DFT results

Formula & Symmetry & System & Functional & D(E) averaged from about 0.4 eV below to about 0.4 eV above EF [states/eV per atom] \\
\hline
La₄NP₂Bi & Cmcm & neutral phosphorus vacancy (V_P), 32-atom cell & DFT-r2SCAN & 0.345 \\